Computed values

* MoSTe, sheet: AM05 min. optical phonon freq. at Γ (imag. as negative) 156.8 cm⁻¹
* WMoS2Se2 (P3m1, No. 156), under uniaxial strain of +2% in the [11-20] direction, other dimensions fixed: GFN1-xTB (tight binding) ΔE vs. the undeformed cell 3.554 meV atom⁻¹, tension-positive uniaxial stress 3.040 GPa